First-principles data

rhombohedral I4MgNb (space group R-3m, no. 166) by LDA (remark: doubtful: it includes the strain energy of another functional's geometry) → ΔH_f -0.94 eV atom⁻¹